Calculated properties

## Cs4 Pb1 Se6 Sn1 (Cm, No. 8), +2% biaxial strain in the (001) plane
HSE06@PBE results
calculated energy band gap: 1.92 eV

## Al1 B1 N2 (P3m1, No. 156)
HSE06@PBE results
calculated energy band gap: 2.00 eV

## Al1 As3 In6 Sb4 (Cm, No. 8), at 0.5 GPa
r²SCAN results
calculated energy band gap: 0.00 eV

## In2 P1 Sb1 (R3m, No. 160)
LAK results
calculated energy band gap: 0.00 eV

## GeSiO4 (P-421m)
r²SCANh results
calculated energy band gap: 4.37 eV

## cubic CsO4Cl, +1% uniaxial strain along [110]
PBE+D3(BJ) results
calculated energy band gap: 5.38 eV

## O10 P4 Sb1 Ta1 (Pc, No. 7), -1.5% biaxial strain in the (010) plane, other dimensions held
HSE06+D3(BJ) results
calculated energy band gap: 2.65 eV

## Ga2 O4 Pb1 (Cc, No. 9)
GLLB-SC results
calculated energy band gap: 5.67 eV

## Cd2 Se1 Te1 (P3m1, No. 156), +3% biaxial strain in the (0001) plane
PBEsol results
calculated energy band gap: 0.16 eV

## Ge4 Pb1 Si3 (Amm2, No. 38)
PBE results
calculated energy band gap: 0.00 eV

## Hf1 Pt1 S4, nanosheet, +1.5% biaxial strain in its plane
PBEsol results
calculated energy band gap: 0.91 eV

## Ga3P2As (P3m1), at 2 GPa
GW (G0W0@PBE) results
calculated energy band gap: 1.84 eV

## theta-aluminium oxide (C2/m, No. 12), -0.8% uniaxial strain along [010]
HSE06@PBE results
calculated energy band gap: 6.75 eV
measured: unstrained Al2O3 (θ, C2/m): band gap 7.4 eV

## Pd2 Se1 Te1 (P-6m2, No. 187)
PBE results
calculated energy band gap: 0.00 eV

## Mg1 N2 Pb1 (P3m1, No. 156), at 12 GPa
PBE results
calculated energy band gap: 0.00 eV

## Fe1 Mn1 Ni6 (P4/mmm, No. 123), +1.6% biaxial strain in the (001) plane
WC results
calculated energy band gap: 0.00 eV